First-principles data

Compound, Symmetry, System, Functional, Remark, ω_max(Γ) [cm-1]
ordered SnS₁.₅Te₀.₅, P3̄m1, (0001)-plane biaxial strain: +1%, SevenNet-0+D3(BJ) (machine-learned potential), without LO-TO splitting, 261
Al₂InNP₂, P3m1, under 16 GPa, DFT (PBEsol), without LO-TO splitting, 766
Cd₂Ti₃, R3̄m, -, r2SCAN meta-GGA, without LO-TO splitting, 224
PtSe₂, Fd3̄m, -, DFT (PBEsol), without LO-TO splitting, 225
V5Al, Cmmm, -, r2SCAN meta-GGA, without LO-TO splitting, 394
Mo₂ZrSiC₄, P3m1, -, SevenNet-l3i5 (machine-learned potential), doubtful: it relaxed to a cell whose proportions differ from the given one's by over 8%; without LO-TO splitting, 888
AlIrRuHf, F4̄3m, -, PET-OMat-S (machine-learned potential), without LO-TO splitting, 271
AgCaCoH6, F-43m, -, r2SCAN meta-GGA, without LO-TO splitting, 1875
HgAg2SiS4, I-42m, -, DFT (PBEsol), without LO-TO splitting, 496
Al₃In₃Sb₂As₄, P3m1, -, HSE06 hybrid DFT, without LO-TO splitting, 372
Ta3Mn3Ir3Al2Tl, Imm2, -1.5% biaxial strain in the (001) plane, r2SCAN meta-GGA, without LO-TO splitting, 338
Cu₄HgHf, F4̄3m, -, MACE-MPA-0 (machine-learned potential), without LO-TO splitting, 284